Computed values

When CoIrPt4Al8 (C2/m, monoclinic) is calculated with LDA (remark: doubtful: it includes the strain energy of another functional's geometry), the enthalpy of mixing ΔH_mix from the R-3m end members CoPt2Al4 and IrPt2Al4 is 3.107 meV per atom.